We ran MACE-MPA-0 (machine-learned potential) on Ti3MnPt12 in Im-3m (remark: without LO-TO splitting) and found that its ω_max(Γ) is 219 1/cm.
When Cr2CuPd in P4/mmm is calculated with DFT (r2SCAN), the mean atomic volume is 13.9 A^3/atom.
We ran hybrid DFT (HSE06) on Cr5CuSe8 in F-43m (+1.2% biaxial strain in the (001) plane) and found that its maximum local spin moment is 3.527 μB.
We ran r2SCAN+D3(BJ) on C10H16N2O3S4 in C2/c and found that its computed energy band gap is 3.08 eV.
We ran PBEsol+SOC on Np in Im-3m and found that its density of states within about 0.2 eV of the Fermi energy is 3.473 states/eV per atom and its mean Fermi speed is 2.548 10⁵ m/s.
When S5TaTeZr2 in Cm (+1% biaxial strain in the (001) plane) is calculated with r2SCAN-L, the density of states within about 0.2 eV of the Fermi energy is 0.407 states/eV per atom.
When C10H6Ga2F4N4 in C2/m (+1.5% uniaxial strain along [001]) is calculated with HSE06+D3(BJ) (remark: doubtful), the orientationally averaged effective hole mass (harmonic average) is 3.211 m₀.
We ran DFT-PBEsol on Cd2SnSiAs4 in Ama2 and found that its formation energy from the elements is -0.05 eV atom⁻¹.
When C13H9BrN2O2S in P21/c is calculated with r2SCAN+D3(BJ)-ATM, the me* is 7.21 m₀.
We ran DFT-PBEsol on CoNbTaTi in F-43m and found that its density of states within about 0.2 eV of the Fermi energy is 0.972 states/eV per atom, its polycrystalline shear modulus in the Voigt-Reuss-Hill approximation is 71.97 GPa, its VRH Young's modulus is 191.6 GPa, its elastic modulus C11 is 319.8 GPa, its elastic modulus C12 is 123.1 GPa and its elastic modulus C44 is 58.30 GPa.
When CBr2Se4 in Pna21 (at 1 GPa) is calculated with DD-RSH-CAM, the computed direct band gap is 2.445 eV.
When IrNi7Ge4 in P-3m1 is calculated with hybrid DFT (HSE06), the mean atomic volume is 11.8 A^3/atom.
We ran DFT-PBEsol on cubic double perovskite O6Sr2WZn and found that its me* is 1.59 m₀.
We ran DFT-PBEsol on SnGe2Si3N8 in Pm (remark: doubtful) and found that its orientationally averaged effective hole mass (harmonic average) is 1.429 m₀.
We ran DFT-PBEsol on Mn3N2 in I4/mmm (-1% biaxial strain in the (001) plane) (remark: not the ground state) and found that its mean atomic volume is 9.2 A^3/atom.
We ran DFT (r2SCAN) on Pt3B2 in Imma and found that its density of states within about 0.2 eV of the Fermi energy is 0.358 states/eV per atom.
We ran DFT (r2SCAN) on AgMg3Y4 in P4/mmm (on the lattice of Mg3La4Ag) and found that its density of states within about 0.2 eV of the Fermi energy is 0.981 states/eV per atom.
We ran HSE12s on VAg4 in C2/m and found that its net spin moment is 0.00 Bohr magnetons per atom.
When Li2O3Si in Cmc21 (+3.6% uniaxial strain along [010], other dimensions held) is calculated with DFT-PBEsol, the energy difference ΔE with respect to the unstrained lattice is 4.385 meV atom⁻¹ and the axial stress under uniaxial loading (tensile positive) is 4.419 GPa.
We ran TASK on Al4AsInSb4 in I-4 (at 1 GPa) and found that its me* is 0.30 m₀.
When ilmenite-type LiNbO3 in R-3 is calculated with HSE06+BSE, the lowest direct exciton binding energy is 1.007 eV, the lowest bright exciton energy is 4.625 eV and the n at 589 nm including e–h interaction is 2.198. Experimentally, LiNbO3 (R3c) has a refractive index of 2.23.
We ran hybrid DFT (HSE06) on Ce2Cu2O2STe in Imma and found that its maximum local spin moment is 0.964 μB.
When Cu5NiRh4 in P3m1 (+1% biaxial strain in the (0001) plane, other dimensions held) is calculated with DFT (r2SCAN), the density of states within about 0.2 eV of the Fermi energy is 0.854 states/eV per atom, the spin polarisation of the electronic states near the Fermi level is -17.03 %, the maximum local spin moment is 0.842 μB, the energy difference ΔE with respect to the unstrained lattice is 3.875 meV atom⁻¹ and the mean biaxial stress (tension positive) is 4.693 GPa.
We ran LAK on In2MgN4Si in I-42m (+2.4% biaxial strain in the (001) plane) and found that its me* is 0.22 m₀.
We ran DFT-PBEsol on Cs3K3Bi2 in P3m1 and found that its mean atomic volume is 49.2 A^3/atom.
When AgCo4Ru5 in P4/mmm is calculated with DFT (r2SCAN) (remark: doubtful), the polycrystalline shear modulus in the Voigt-Reuss-Hill approximation is 78.25 GPa, the VRH Young's modulus is 198.8 GPa, the elastic modulus C11 is 227.8 GPa, the elastic modulus C12 is 41.82 GPa, the elastic modulus C13 is 162.2 GPa and the elastic modulus C33 is 275.4 GPa.
When NiPd4In in Cmmm (at 1.5 GPa) is calculated with hybrid DFT (HSE06), the density of states within about 0.2 eV of the Fermi energy is 0.269 states/eV per atom, the spin polarisation of the electronic states near the Fermi level is -1.37 % and the maximum local spin moment is 0.991 μB.
When F6GeLiRb in P312 is calculated with DFT-PBEsol (remark: doubtful), the orientationally averaged effective hole mass (harmonic average) is 7.823 m₀.
We ran DFT (r2SCAN) on BiNi3 in I4/mmm and found that its elastic modulus C13 is 139.4 GPa, its elastic modulus C33 is 184.6 GPa, its elastic modulus C44 is 37.82 GPa, its VRH Poisson's ratio is 0.394, its polycrystalline longitudinal sound velocity is 4.164 km/s and its isotropic aggregate VS is 1.741 km/s.
When S6Ta3W in R3 (+1.6% uniaxial strain along [11-20]) is calculated with hybrid DFT (HSE06), the density of states within about 0.2 eV of the Fermi energy is 0.391 states/eV per atom.
When BrCdCl2Rb in P4/mmm (on the lattice of CsCdCl2Br) is calculated with DFT (r2SCAN), the bulk modulus is 30 GPa.
When HgMgS4Zn2 in I-42m is calculated with DFT-PBEsol, the mean atomic volume is 21.4 A^3/atom.